First-principles data

Q: What does PBEsol ΔSCF on r2SCAN+rVV10 geometries give for a surface Ru atom (bonded to H and 9 Ru; 1.2 Å below the adsorbate-free surface's top heavy atom; one of 2 alike) beside reacted SiH4 (split into SiH2 (on Ru) and 2 × H (on Ru)) on Ru(0001) surface with a 1/4 ML p(2×2) oxygen adlayer in hcp hollow sites (adsorbed at a surface density of 0.99 × 10¹⁴ per cm²) (remark: its lab check passed, but had no case like this; other products may be lower)?
A: The core-level Ru 3d5/2 binding energy (from the Fermi level, calibrated to one measured line) is 279.54 eV and the core-level Ru 3d5/2 binding-energy shift (relative to the substrate's own line) is -0.45 eV.